Simulation summary

Crystal; Symmetry; Case; Functional; Remark; Result
Fe2Co19Pd9; P321; dopants far apart; EAM (force field); -; interaction energy of the pair (negative for attraction) 0.004 eV
Ca2AlF8(100) surface; C2/m; 13.1 Å thick film; DFT-HSE06; -; work function 8.6 eV
CaNiN; P42/mmc; -; r2SCAN+rVV10; -; density of states within about 0.4 eV of the Fermi level 0.458 states/eV per atom
CoPtCu4Al; Pm; -; MACE-MPA-0 (machine-learned potential); -; "transverse speed of sound in a polycrystal 2.439 km/s; elastic Debye temperature 347.2 K"
monoclinic AlNbO4; C2/m; Mn substituting for Al, 1 in 6; DFT (LDA); -; calculated gap between filled and empty levels 0.713 eV
Au9Sn; C2/m; (010) surface, 4.2 Å film; DFT-r2SCAN; -; density of states within about 0.2 eV of the Fermi level 0.360 states/eV per atom
RuCo2Al; Fm-3m; (110) surface, 6.1 Å film; DFT-HSE06; -; "density of states within about 0.2 eV of the Fermi level 0.440 states/eV per atom; spin polarisation near the Fermi level -31.34 %; largest spin moment on one atom 2.013 μB"
ordered In0.5Ga0.5S0.5Se0.5(100) surface; Pmn2_1; 5.8 Å thick film; DFT-PBEsol; -; electron affinity 4.8 eV
Ba2Pt5Ga4; Fmmm; -; DFT-r2SCAN; -; "lattice constant a 5.773 Å; lattice constant b 10.29 Å; lattice constant c 15.30 Å"
zinc oxide (ZnO); R3m; V_Zn⁰ center (site 3 of 3), O-rich limit, 24-atom supercell; DFT-PBEsol; -; formation energy 2.6 eV
Ga2AlN2P; P3m1; Sn_Ga center (next to 4 N), substitution level 1/8; MACE-MPA-0 (machine-learned potential); -; substitution energy 1.6 eV
Hf2NiSi3; Fmmm; -; r2SCAN+rVV10; -; density of states within about 0.4 eV of the Fermi level 0.238 states/eV per atom
Ru5Ni3; P-6m2; Ag_Ru center (site 2 of 3), 5% Ag-doped; PBEsol+DMFT; -; "largest lasting moment of a d shell in the paramagnet 0.194 μB; largest instantaneous moment of a d shell 1.586 μB"
Mg2ScPd2(10-11) surface; P-3m1; 12.7 Å thick film; DFT-HSE06; -; density of states within about 0.2 eV of the Fermi level 0.470 states/eV per atom
HfTi4C5; I4/mmm; -; OFR2; -; density of states within about 0.2 eV of the Fermi level 0.143 states/eV per atom
Hf2FeCu; Fm-3m; (110) surface, 6.7 Å film; DFT-PBEsol; -; "density of states within about 0.2 eV of the Fermi level 0.777 states/eV per atom; largest spin moment on one atom 0.000 μB"
Pd3Ni7(100) surface; C2/m; 19.1 Å thick film; DFT-PBEsol; -; surface energy 2.3 J/m²
Ti4RhAg(110) surface; P4/mmm; 8.5 Å thick film; r2SCAN+rVV10; -; density of states within about 0.2 eV of the Fermi level 1.102 states/eV per atom
SrPtCuAl5; Imm2; Al_Pt⁰ center, 32-atom host supercell; HISS; -; density of states within about 0.4 eV of the Fermi level 0.220 states/eV per atom
MoZn3(0001) surface; P6_3/mmc; 6.6 Å thick film; DFT-PBEsol; -; work function 4.5 eV
Pd2Au7CuSn6; Pm; Ag_Au center (site 6 of 7), substitution level 1/14; DFT-r2SCAN; -; "lattice constant a 8.023 Å; lattice constant b 4.265 Å; lattice constant c 9.523 Å; mean distance from the doped site to its 12 nearest neighbours 2.948 Å"
A15 niobium-tin; Pm-3n; La_Nb center, substitution level 1/24; DFT-HSE06; -; density of states within about 0.4 eV of the Fermi level 0.787 states/eV per atom
Mg2Y3In; P4/mmm; (110) surface, 5.3 Å film; DFT-HSE06; -; calculated band gap 0.0 eV
HfMn4P2(100) surface; P4_2/mnm; 10.1 Å thick film; DFT-PBEsol; doubtful; surface energy 2.8 J/m²